Simulation summary

optB88-vdW predicts that Ba3Pt3AlZn2In3 [Cm] (remark: doubtful: it includes the strain energy of another functional's geometry) has an E_mix (ref. BaPtZnIn and BaPtAlIn, both R3m) of -4.698 meV/atom.